crystal & case & functional & remark & initial-state O 1s binding-energy shift (relative to its element's mean in the defect-free film) [eV] & initial-state O 1s binding-energy shift (relative to the same atom without the defect) [eV] \\
\hline
InGaZnO₄ (amorphous, low density, 5.53 g/cm³) & O atom (bonded to 3 In; to 4 In without the defect; 3.29 Å from the defect) at an O vacancy holding two H (charge 0; as two H on metals; the missing O was bonded to 2 In and 2 Zn; nearest metals In at 2.0 Å, Zn at 2.2 Å, In at 2.3 Å, Zn at 2.5 Å and Zn at 3.5 Å) & r2SCAN & not checked against measurements; a learned potential made the glass; with the core hole its sign may differ & -0.46 & 0.00 \\